[HSE] HfIr2Ga (I4/mmm), -2.4% biaxial strain in the (001) plane: calculated VBM–CBM gap = 0.00 eV